Computed values

Task: estimate the r2SCAN on HSE06 geometries result for the Cl_O–Sr_Zr complex in monoclinic ZrO2 (charge -2, spin 1/2, on the O site with 3 Zr at a mean 2.09 Å, about C1 symmetry, nucleus: Zr with 7 O at 2.06 to 2.30 Å, 3.09 Å from the atom with the most spin) (remark: hardly checked against measurements for such a metal; much of the isotropic part may be the PAW potential's error; the isotropic part is numerically unsure by about 3 MHz; the orbital term is left out, and may be large; the isotropic part lacks core polarization; in a test radical the isotropic part was over 25% off the all-electron value).
Answer: isotropic ⁹¹Zr HFCC 29.0 MHz